Computed values

NiSnS2Br2 (space group R-3m, no. 166) by r2SCAN+rVV10 (remark: the magnetic order is undecided) => net magnetization 0.3 μB/atom
CsAg3O2 (space group P-3m1, no. 164) by r2SCAN => net magnetization 0.0 μB/atom
MgHf3S6 (space group C2/m, no. 12) by PBEsol => net magnetization 0.0 μB/atom
barium hydroxide iodide (space group P213, no. 198) by r2SCAN => net magnetization 0.0 μB/atom